- trigonal Se (selenium) (space group P3121, #152), neutral interstitial H atom, biaxially strained by -1% in the (0001) plane, supercell of 27 atoms, pure-element chemical potentials: PBE+D3(BJ) (remark: doubtful) ΔEf 0.62 eV
- tetragonal LiAl (lithium aluminide) (space group I41/amd, #141), neutral Al vacancy, -0.75% biaxial (001) strain, 32-atom supercell, Al-rich conditions: PBEsol ΔEf 0.83 eV
- monoclinic SnGe2Si2 (space group Cm, #8), neutral Si on the Ge site (next to 3 Si and 1 Sn), relative to the pure elements, supercell of 30 atoms: r²SCAN (remark: doubtful: it includes the strain energy of another functional's geometry) ΔEf 0.08 eV
- BiSb5Se3Te6 (space group Cm), neutral Te vacancy (site 5 of 6), 45-atom cell, from the pure elements: PBE+D3(BJ) ΔEf 1.69 eV
- orthorhombic Zn7MgO8 (space group Amm2, #38), neutral Mg on the Zn site (site 3 of 4), relative to the pure elements, supercell of 32 atoms: MACE-MPA-0 (machine-learned potential) ΔEf -2.38 eV
- rhombohedral AlGa3InP5 (space group R3m, #160), neutral In on the P site (site 3 of 5), relative to the pure elements, supercell of 40 atoms: r²SCAN (remark: doubtful) ΔEf 3.75 eV
- chalcopyrite BeSiAs2, neutral As vacancy, relative to the pure elements, supercell of 32 atoms: LDA (remark: doubtful: it includes the strain energy of another functional's geometry) ΔEf 3.32 eV
- monoclinic Al6NbTa (space group C2/m, #12), neutral Nb on the Al site (next to 8 Al, 3 Nb and 1 Ta), relative to the pure elements, supercell of 24 atoms: PBEsol ΔEf 1.80 eV
- GeSb2Te4 (space group R-3m), neutral Sb vacancy, 28-atom cell, from the pure elements: PBE ΔEf 0.61 eV
- monoclinic SnPb2Se3 (space group P2/m, #10), neutral Se vacancy (site 2 of 4), relative to the pure elements, supercell of 24 atoms: PET-OMAD-S (machine-learned potential) ΔEf 2.03 eV
- rhombohedral NbTi3CN3 (space group R3m, #160), neutral Ti vacancy (site 1 of 3), relative to the pure elements, supercell of 32 atoms: MACE-MPA-0 (machine-learned potential) ΔEf 3.34 eV
- tetragonal SnSi7Ge8 (space group I-4m2, #119), neutral interstitial H atom, relative to the pure elements, supercell of 32 atoms: PBE (remark: doubtful: it includes the strain energy of another functional's geometry) ΔEf 1.39 eV
- orthorhombic Al5GaAs6 (space group Pmm2, #25), neutral As vacancy (site 2 of 4), relative to the pure elements, supercell of 24 atoms: PET-OMat-S (machine-learned potential) ΔEf 3.51 eV
- Cu2O (space group Pn-3m), neutral O vacancy, 24-atom cell, O-rich: r2SCAN+D3(BJ) (remark: doubtful: it includes the strain energy of another functional's geometry) ΔEf 2.28 eV
- tetragonal Ni2SrAs2 (space group I4/mmm, #139), neutral As vacancy, 25-atom supercell, +1.2% in-plane biaxial strain, (001)-oriented in the ordered crystal's frame, pure-element reservoirs: SevenNet-l3i5 (machine-learned potential) ΔEf 1.48 eV
- orthorhombic Al2GaN3 (space group Cmc21, #36), neutral Al on the Ga site, relative to the pure elements, supercell of 48 atoms: r2SCAN+D3(BJ) ΔEf -1.96 eV
- rhombohedral AlGa2InO6 (space group R3, #146), neutral Al on the Ga site (site 1 of 2), relative to the pure elements, supercell of 40 atoms: PET-OMat-S (machine-learned potential) ΔEf -2.79 eV
- NiCuAl (space group P3m1), neutral Al-on-Ni antisite, 27-atom cell, from the pure elements: PET-OMat-S (machine-learned potential) ΔEf -0.50 eV
- hexagonal MoWSe2Te2 (space group P-6m2, #187), neutral Te vacancy, relative to the pure elements, supercell of 24 atoms: PBE (remark: doubtful: it includes the strain energy of another functional's geometry) ΔEf 1.98 eV
- rhombohedral Zr3HfCN3 (space group R3m, #160), neutral N self-interstitial, relative to the pure elements, supercell of 32 atoms: PBEsol ΔEf 2.63 eV
- In2AlP3 (space group P3m1), neutral P-on-Al antisite, 24-atom cell, from the pure elements: PBEsol+D3(BJ) (remark: doubtful: it includes the strain energy of another functional's geometry) ΔEf 2.52 eV
- rhombohedral SnHfZn2O6 (space group R3, #146), neutral O vacancy (3-fold site), relative to the pure elements, supercell of 40 atoms: PBEsol ΔEf 4.38 eV
- cubic Si7C (space group P-43m, #215), neutral Si on the C site, silicon-rich, 32 atoms/cell: PBE ΔEf -0.08 eV
- triclinic CuC2N2S2 (space group P-1, #2), neutral Cu vacancy, relative to the pure elements, supercell of 28 atoms: SevenNet-l3i5 (machine-learned potential) (remark: doubtful: it includes the strain energy of another functional's geometry) ΔEf 2.28 eV